{"formula": "Cu-for-Mo substitution at the (103)[010] symmetric tilt grain boundary in MoSi2 with the C11b structure", "case": "one solute atom per 0.99 nm²", "xc": "DFT (r2SCAN)", "remark": "not checked against measurements", "solute binding energy at the most stable site relative to a substitutional site in bulk MoSi2, negative if bound [eV]": -0.67}